Computed values

* Cs2PdH4 (space group P42/mnm, No. 136), ε_[001] = +2.4%, uniaxial: DFT (PBEsol) energy relative to the unstrained cell 0.567 meV/atom, uniaxial stress, positive in tension 0.327 GPa
* InAgAs2 (space group P2/m): optB88-vdW density of states within about 0.2 eV of the Fermi level 0.401 states/eV per atom
* TaTi3Mo4 (space group Pmmm): PET-OMat-S (machine-learned potential) (remark: without LO-TO splitting) highest zone-center phonon 248 cm-1
* ScZn2 (space group P-3m1, No. 164): hybrid DFT (HSE06) calculated band gap 0.00 eV
* ordered La3Zn2Al0.5Ga0.5 (space group I4/mmm, No. 139): DFT (r2SCAN) lattice constant a 5.283 Å, lattice constant c 23.00 Å, density 6.165 g/cm³, mean distance to the nearest neighbour 3.254 Å
* SrAuSb (space group P-6m2, No. 187): PET-MAD-S 1.6 (machine-learned potential) shear modulus (Hill average) 29.73 GPa, Young's modulus (Hill average) 74.81 GPa, elastic constant C11 127.1 GPa, elastic constant C12 58.25 GPa, elastic constant C13 20.01 GPa, elastic constant C33 61.06 GPa
* ordered Mg0.5Zn0.5Se0.25Te0.75 (space group P-4m2, No. 115): hybrid DFT (HSE06) formation energy -0.86 eV/atom
* Nb3TiC4 (space group Cmmm, No. 65): vdW-DF3-opt1 formation energy -0.76 eV/atom